N-on-C substitutional center near the interface of SiO2 with the polar basal planes of 4H-SiC, 1.5 Å into the 4H-SiC from interface 1, the Si face, (0001), of 4H-SiC against SiO2, at a site bonded to 4 Si | HISS (remark: one site in one model; one charge is only metastable; the same calculation in HSE06 missed its lab check) | position of the 0/-1 charge transition level relative to the valence-band maximum of 4H-SiC: 3.92 eV
interstitial H near the interface of Al2O3 on 4H-SiC(0001), 2.4 Å into the amorphous Al2O3 from interface 2, the C face, (000-1), of 4H-SiC against Al2O3, bonded to 1 O at charge +1, bonded to 2 Al at charge -1 | HISS (remark: one site in one model; its depth differs with its charge; the same calculation in HSE06 missed its lab check) | position of the +1/-1 charge transition level relative to the valence-band maximum of 4H-SiC: 2.16 eV